Calculations on C<sub>2</sub>FeY in Cc with r²SCAN yield a ⟨d⟩ from the Y site to its 14 NNs of 2.775 angstrom.